Compound; Space group; Method; Remark; Mixing enthalpy with respect to P63/mmc TaRh3 and P63/mmc TaRu3 [meV atom⁻¹]
Ta2Ru5Rh; Amm2; r2SCAN+SOC; doubtful: it includes the strain energy of another functional's geometry; -2.933